Computed values

## monoclinic ordered GeSe0.25S0.75 in Pm, ordering with Pm symmetry, 33% of pairs unlike
r2SCAN+rVV10 results
energy difference ΔE with respect to the Cm ordered configuration: 0.060 meV per atom